Q: What does r²SCAN with semicore states give for a Ga atom (bonded to 5 O at 1.87 to 2.22 Å) in low-density a-InGaZnO4 (ρ = 5.24 g/cm³) (undefected host, quenched structure no. 6) (remark: such values missed their lab check; a learned potential made the glass)?
A: The quadrupole coupling C_Q of ⁷¹Ga is -23.3 MHz.